{"compound": "Ti6C3O2", "space_group": "#12", "method": "DFT-r2SCAN", "reflectance at a wavelength of 450 nm [%]": 42, "reflectance at a wavelength of 550 nm [%]": 52, "reflectance at a wavelength of 633 nm [%]": 56, "reflectance at a wavelength of 650 nm [%]": 57}